We ran ωB97M-V/SMD//B3LYP-D4 on the second transition state in the aqueous oxidation of the Si-H bond of SiH(OH)2-H by HO2⁻ (3 further explicit waters, etchant at 1 mol/L, multistep oxidation; at this point: H-O forms, Si-H breaks, O-O breaks and H transfer) (remark: probably too high, as this functional overestimates saddles with a long O-O bond) and found that its Si(central)–H(leaving) Wiberg index is 0.53, its IAO atomic charge at the Si centre is 1.46 e and its partial charge on the leaving hydrogen from intrinsic atomic orbital analysis is -0.20 e. We ran PBEsol ΔSCF on r²SCAN+rVV10 geometries on a Si atom (bonded to 3 H and Si; 1.5 Å above the adsorbate-free surface's top heavy atom) of intact adsorbed Si2H6 on fluorinated monoclinic HfO2(-111), with 18.3 F per nm² (coverage 0.76 per nm²) (remark: its lab check passed, but had no case like this; the surface is metastable, as it has a lower form) and found that its Si 2p3/2 core ionization energy (relative to the vacuum level of the surface with no adsorbate, calibrated using one experimental peak) is 106.58 eV. When the ligand transfer F* + WCl6 → Cl* + WFCl5, which hands Cl to a top Si atom (originally bonded to 3 O and 1 F) on α-cristobalite SiO2(101) with 4.9 F per nm² (1.63 nm² cell) is calculated with r²SCAN+rVV10, the chlorine-silicon distance in the transition-state geometry, for the bond that forms is 2.39 Å, the tungsten-fluorine distance in the transition-state geometry, for the bond that forms is 2.37 Å, the interatomic W-Cl distance in the activated complex (bond cleaved by the reaction) is 2.57 Å, the interatomic F-Si distance in the activated complex (bond cleaved by the reaction) is 1.70 Å and the lower bound on ν‡, the imaginary frequency at the saddle point is 15 1/cm. When a Sc$_{Zr}$-Nb$_{Zr}$ pair in monoclinic zirconium oxide (space group #14) (charge -1, spin 1/2, about C1 symmetry, nucleus: O with 3 Zr at 2.16 to 2.27 Å and 1 Nb at 2.17 Å, 2.17 Å from the atom with the most spin) is calculated with DD-PBE0 on HSE06 geometries, the Fermi contact hyperfine coupling a$_{iso}$ of ¹⁷O is 1.55 MHz, the ¹⁷O dipolar hyperfine coupling T (A∥ = a$_{iso}$ + 2T) is -3.80 MHz, the ¹⁷O quadrupole coupling constant is -1.12 MHz and the site spin magnetisation (Voronoi-cell integration) is 0.035 electrons. We ran rev-vdW-DF2 on the band of the bend of CH bonded to two C (mixed with the skeletal bend at C bonded to two C and Si; the 8th highest in wavenumber of 9 such; one mode per cell) at the reacting site after the step Si-H* + SiPh(OMe)3 → Si-SiPh(OMe)2* + MeOH on H-saturated Si(100)-2×1 (two H per dimer, one on each Si) (in-plane cell area of 1.2 nm²) (remark: not checked against measurements; the product may have lower forms) and found that its integrated IR absorption intensity per cell, polarised along the surface normal is 1.0 km/mol. We ran PBEsol on r²SCAN geometries on Mn diffusion by exchange with a vacancy in ScAl intermetallic (space group #221) (occupying the Sc lattice site, associated with a missing Sc atom) (remark: not checked against measurements; the whole cell distorts, so it may depend on the cell's size; an upper bound; activation energies built on it missed their lab check) and found that its barrier to long-range 3D migration is 1.72 eV and its energy of the highest solute–vacancy exchange transition state above the lowest-energy solute–vacancy pair is 1.53 eV. We ran r²SCAN+rVV10 on r²SCAN geometries on Co_i in amorphous GeO$_2$ (mean of per-cell minimum-energy sites) (remark: not checked against measurements; a learned potential made the glass) and found that its (0/2+) CTL above the VBM is 2.23 eV. When the reaction O-H* + InMe3 → O-InMe2* + CH4 (first ligand exchange) on hydroxylated Al$_2$O$_3$(0001) of the α phase, with 5.1 terminal and 5.1 bridging OH groups per nm² (in-plane supercell area of 1.37 nm²) is calculated with rev-vdW-DF2//r²SCAN+rVV10 (remark: r2SCAN+rVV10 missed its lab check on barriers), the activation energy E$_a$ measured from the adsorbed state is 0.46 eV, the ΔE‡ relative to separated reactants is -0.24 eV and the ΔE‡_rev (adsorbed products → TS) is 1.65 eV. When a S$_{C}$-O$_{C}$ pair in cubic diamond (carbon) (charge +1, spin 1/2, about Cs symmetry, nucleus: S with 3 C at 1.68 to 1.72 Å, part of the defect, 2.71 Å from the atom with the most spin) is calculated with hybrid DFT (HSE06), the ³³S quadrupolar coupling constant C$_Q$ is 43.2 MHz, the asymmetry parameter η is 0.07, the site spin magnetisation (Voronoi-cell integration) is 0.020 electrons, the N$_s$↑ − N$_s$↓ in the atom's PAW sphere is 0.005 electrons, the p-orbital spin population in the atom's PAW sphere is 0.007 electrons and the d-orbital spin population in the atom's PAW sphere is 0.004 electrons. When a near-interface hydrogen interstitial in a-HfO$_2$/ML-WSe$_2$ (within amorphous HfO$_2$, 5.6 Å off interface 2, attached to 1 O in charge state q = +1, to 3 Hf in charge state q = -1) is calculated with HSE06+D3(BJ) (remark: one site in one model; this method missed its lab check; includes rebonding), the ΔQ (+1/-1) is 20.9 amu^½ Å. When the band of the symmetric Ru-O stretch of O bonded to three Ru and Ti (the lower in wavenumber of 2 such; one mode per cell) at the reacting site after the step TiCl4 → TiCl3* + Cl* on Ru(0001) surface with a (2×2) overlayer of O in hcp hollows at 0.25 ML coverage (in-plane cell area of 1.0 nm²) is calculated with r²SCAN+rVV10 (remark: the product may have lower forms), the mean bond distance of the stretching bonds is 2.184 Å and the longitudinal Cartesian force constant between the bonded atoms is 1.8 eV/Å². We ran BEEF-vdW on rev-vdW-DF2 geometries on an ordered monolayer of the carboxylic acid C3H6O2 (R-COOH → RCOO* + ½ H2, R = ethyl) on bare NiAl(110) (remark: this kind of calculation missed its lab check) and found that its surface density that minimises the energy per molecule, of the two values 3.46 and 4.33 is 4.33 molecules/nm². When an O atom (bonded to 1 In and 3 Zn; 2.90 Å from the defect) at an O vacancy with one H 2.7 Å away (charge -1; as H on metal; the missing O was bonded to 1 In and 3 Zn; the metals nearest to the vacant site are In at 1.4 Å, Zn at 2.2 Å, Zn at 2.4 Å, Zn at 3.0 Å and In at 3.2 Å) in amorphous InGaZnO4 is calculated with HSE06 on r²SCAN geometries (remark: such values missed their lab check; a learned potential made the glass; metals trap two of the electrons, and in HSE06 such forms are almost never as stable as charge +1; includes a lasting rearrangement of the glass), the electric quadrupole coupling constant C_Q of the O-17 nucleus is 1.16 MHz. We ran DFT (r2SCAN) on Mo-for-Ti substitutional defect at the coincidence heterointerface between C54 TiSi$_2$(001) and Si-terminated 3C-SiC(111) (one solute per 0.59 nm² of interface, 3:7 surface-cell match, rotation angle 10.7°, SiC under 1.6% and 1% in-plane strain, a shortest, c longest) (remark: not checked against measurements; an idealized interface, with no sites tried inside the SiC) and found that its free surface segregation energy, bulk TiSi$_2$ substitutional site → TiSi$_2$ fracture surface (negative when surface-bound) is 0.17 eV. We ran rev-vdW-DF2 on r²SCAN+rVV10 geometries on the reaction Sn-O + NH3 → Sn-NH2 + H-O of one molecule with one Sn-O bond in SnO$_2$ in non-crystalline form (for one 2.12 Å Sn–O linkage taken as typical, its attacked Sn having 6 bonds to O and its outgoing O bridging 4 Sn at 95°, 100° and 117° to the linkage) (remark: barely checked against measurements; a learned potential made the glass; other bonds change too; probably about 0.2 eV too low, to judge by coupled cluster on molecules; the search is unsure in glasses with a metal; includes the molecule's move from another atom, where it may react more easily) and found that its activation energy relative to the molecule's lowest-energy state next to the bond is 1.08 eV. We ran HSE06 on r²SCAN geometries on substitutional P on the N site at a pure-edge threading dislocation (b = a) in gallium mononitride (space group #186) (Burgers vector 1/3⟨11-20⟩, line along [0001], glide plane (1-100), core structure: 8 ring, one defect per 10.4 Å of line) (remark: the same calculation in r2SCAN missed its lab check in Si; the clean core has a lower form, which was corrected for; the core shifts or is rebuilt, so it depends on the defects' spacing) and found that its segregation energy to the dislocation with E$_F$ at VBM + 0.65 eV, sign chosen so that positive means attraction is 4.61 eV and its segregation energy to the dislocation with E$_F$ at VBM + 2.84 eV, sign chosen so that positive means attraction is 3.73 eV. We ran PBEsol ΔSCF on r²SCAN+rVV10 geometries on a surface Cu atom (bonded to 9 Cu, and to Cl and Al of the adsorbate; 0.1 Å above the adsorbate-free surface's top heavy atom; one of 2 alike) beside intact adsorbed AlMeCl2 on clean (111) surface of copper (adsorbed at an areal density of 1.14/nm²) (remark: its lab check passed, but had no case like this) and found that its Cu 2p3/2 core-level binding energy relative to E$_F$ (calibrated against one experimental peak) is 932.71 eV and its ΔBE(Cu 2p3/2) vs. the substrate peak is -0.10 eV. When H⁺ dissociation from aqueous [TeO(C$_6$H$_4$O$_2$)(OH)$_3$]⁻ to form [TeO$_2$(C$_6$H$_4$O$_2$)(OH)$_2$]²⁻ (ligand, in any protonation state: catecholate) is calculated with ωB97M-V/SMD//B3LYP-D4 with 12 explicit outer waters plus a DLPNO-CCSD(T) correction found without them (remark: the same calculation in ωB97M-V/SMD missed its lab check; the method's mean absolute error on like measurements is 1.9 log units), the acidity constant pK_a at 25 °C is 9.7. When an ordered monolayer of the phosphonic acid C12H24F3O3P (R-PO(OH)2 → RPO3H* + ½ H2, R = 12,12,12-trifluorododecyl) on bare Al(111) (4.84 molecules per nm², 1 per cell) is calculated with r²SCAN+rVV10 on rev-vdW-DF2 geometries (remark: not checked against measurements), the Φ$_{bare}$ is 4.21 eV. We ran RPBE//r²SCAN+rVV10 on the reaction HCl(g) → Cl(surface) + 1/2 H2(g) on initially bare Ta(110), after adsorbing 1.1 Cl per nm² (0.92 nm² cell) (remark: r2SCAN+rVV10 missed its lab check) and found that its mean energy of reaction for building up this coverage from zero is -1.99 eV. We ran hybrid DFT (HSE06) on O on As's site next to Si on Ga's site in zinc-blende GaAs (space group F-43m) (charge +1, spin 1/2, about C1 symmetry, nucleus: Ga with 4 As at 2.45 to 2.46 Å, 4.08 Å from the atom with the most spin) (remark: this charge is never the stable one; the isotropic part lacks core polarization) and found that its smallest-magnitude principal value of the ⁶⁹Ga hyperfine tensor is 102 MHz, its middle principal value of A(⁶⁹Ga) by magnitude is 104 MHz and its largest-magnitude principal value of the ⁶⁹Ga hyperfine tensor is 119 MHz. We ran HSE06-D3(BJ)//r²SCAN+rVV10 on the etch step (*N)2SiF2 + H2O(g) → (*N)SiF2(OH) + *NH (H2O breaking the Si-N back bond; once the site has reacted with 1 HF; the site also has a dative bond to *NH2) on β-Si$_3$N$_4$(0001) at surface densities of 6.0 F nm⁻² and 6.0 NH nm⁻² (simulation cell of 1.50 nm²) (remark: r2SCAN+rVV10 missed its lab check on barriers; a higher saddle may lie on the way; a lower path may exist; other bonds change too) and found that its reverse barrier height is 1.86 eV. We ran LAK on r²SCAN geometries on a Zn atom (neighbours O at 1.88, 1.90, 1.94 and 2.20 Å; nearest metal Ga at 2.83 Å; 3.06 Å from the defect) at interstitial H (charge +1; as a hydroxyl; nearest metals Ga at 2.4 Å, Ga at 2.8 Å, Ga at 2.8 Å, Zn at 2.8 Å and Ga at 2.9 Å) in amorphous oxide with a metal composition of In:Ga:Zn = 1:2:1 (remark: such values missed their lab check; a learned potential made the glass; includes a lasting rearrangement of the glass) and found that its zinc-67 quadrupolar coupling C_Q is 37.8 MHz and its electric field gradient asymmetry parameter is 0.61. When a Zn atom (bonded to 4 O; 3.19 Å from the defect) at interstitial H (charge -1; as a hydroxyl; nearest metals Ga at 2.3 Å, In at 2.7 Å, Zn at 2.7 Å, In at 2.9 Å and In at 3.0 Å) in amorphous In-Ga-Zn oxide (In:Ga:Zn = 2:1:3) is calculated with HSE06 on r²SCAN geometries (remark: such values missed their lab check; a learned potential made the glass; the structure isn't a minimum in HSE06; it may ionize in a larger cell; metals trap two of the electrons, and in HSE06 such forms are almost never as stable as charge +1), the zinc-67 quadrupolar coupling C_Q is 23.3 MHz. We ran r²SCAN on HSE06 geometries on a V$_{O}$-Sr$_{Hf}$ pair in ordered Hf$_{0.5}$Zr$_{0.5}$O$_2$ (space group #7) (polar orthorhombic phase, Hf and Zr in alternate (001) planes, charge +1, spin 1/2, on the O site with 2 Hf and 1 Zr at a mean 2.11 Å, about C1 symmetry, nucleus: O with 2 Zr at 2.07 to 2.09 Å, 1 O at 2.20 Å, 1 Sr at 2.65 Å and 1 Hf at 2.83 Å, with the most spin) (remark: this charge is never the stable one; in a test radical the isotropic part was over 25% off the all-electron value) and found that its Fermi contact hyperfine coupling a$_{iso}$ of ¹⁷O is -73.8 MHz and its ¹⁷O dipolar hyperfine coupling T (A∥ = a$_{iso}$ + 2T) is -73.0 MHz. When CHCCHC_ad → 2 CHC_ad on Rh(100) is calculated with RPBE//rev-vdW-DF2, the activation energy from the adsorbed reactant is 0.96 eV. When an O atom (neighbours In at 2.08 Å (which has 6 O), In at 2.16 Å (6 O), In at 2.18 Å (6 O)) in amorphous In-Ga-Zn oxide (In:Ga:Zn = 2:3:1) (defect-free, quenched sample 1, 1 eV broadening, energy scale calibrated to ZnO's measured peak) is calculated with r²SCAN with a full core hole (remark: not checked against measurements; a learned potential made the glass), the cross section at the 1st of 2 maxima in the O K-edge NEXAFS spectrum is 1.04 Mb and the O K-edge absorption cross section at the 2nd of 2 peaks is 0.75 Mb. We ran r²SCAN+rVV10 on rev-vdW-DF2 geometries on an ordered monolayer of the alcohol C4H10O (R-OH → RO* + H*, R = butyl, H* on a surface anion) on bare MgO(100) surface (molecular coverage 4.55 nm⁻², 2 per periodic cell) (remark: not checked against measurements; protons moved, so the layer isn't quite the equation's product) and found that its ΔE$_{rxn}$ per molecule (vs uncoated surface + gas, negative if favourable) is -1.13 eV. We ran r²SCAN-D4/SMD//B3LYP-D4 on the Si-C bond scission of Si(OH)$_3$-CH$_2$F by water in aqueous solution (cluster model of an as-made or plasma-exposed low-k film) (microsolvated by 3 additional waters, in pure water, associative channel) (remark: this method missed its lab check; in ωB97M-V/SMD it lies below a neighboring minimum, so is no barrier from that side) and found that its Gibbs energy change at 25 °C on going from the separated reactants to transition state 1 (Si-O formation accompanied by 2 H transfers) is 66.3 kJ mol⁻¹. When Y on Ga's site next to a vacancy of Ga in zinc-blende GaP (space group F-43m) (in the lowest form on its migration path) is calculated with hybrid DFT (HSE06) (remark: not checked against measurements), the P$_{min}$ (q = -3, E$_F$ at VBM), lowest principal value of the elastic dipole tensor P$_{ij}$ (P > 0 for expansion) is -5.3 eV, the P$_2$ (principal elastic dipole components ordered P$_1$ ≤ P$_2$ ≤ P$_3$, positive = expansive), q = -3, E$_F$ = E$_{VBM}$ is 3.9 eV and the highest elastic dipole principal value for the defect with charge -3, Fermi level at the top of the valence band (expansion positive) is 5.7 eV. We ran PBEsol on r²SCAN+rVV10 geometries on 180° domain wall on (010) in ferroelectric orthorhombic Pca2_1 Hf$_{0.5}$Zr$_{0.5}$O$_2$ with Ce substituted for Hf at the wall (wall preserving the tetragonal pattern and polar-layer registry, alternating cation layers stacked along c, defect of charge 0 at (0, 0, 0) in the nonpolar parent cell, one per 53 Å² of wall, oxygen shifting only within its metal tetrahedron as the wall advances) (remark: not checked against measurements) and found that its DW migration barrier, defect-free, same wall area is 0.127 eV. We ran DFT (r2SCAN) on a Si dangling bond (backed by two O and one Si) near the interface of SiO2 on Si(111) (1.4 Å into the amorphous SiO2 from interface 1, total charge +1, reaction: Si-H + H in a bond of the channel → bare Si + H2) (remark: one path at one site in one model; the reactants have a lower arrangement; the same calculation in HSE06 missed its lab check) and found that its relative energy of the initial configuration (zero: isolated neutral dangling bond + gaseous H$_2$ + hole at the top of the Si valence band) is -0.63 eV.